Computed values

## reaction Al(CH3)2* + CuI* → Al(CH3)2I* + Cu* on the Al-terminated θ-CuAl2(001) surface
harmonic transition-state theory on RPBE//rev-vdW-DF2 results
log10(k_f/s⁻¹) at 200 °C, per site at unit coverages: 4.1
log10(k_f/s⁻¹) at 300 °C, per site at unit coverages: 5.5
log10(k_f/s⁻¹) at 400 °C, per site at unit coverages: 6.5

## α-gallium sesquioxide [R-3c], W interstitial (W(i))
DFT-r2SCAN results
remark: the spin is unsure; a lower state may be missing
W local moment for q = +3 (PAW sphere): 0.87 μ_B
W local moment for q = +2 (PAW sphere): 1.73 μ_B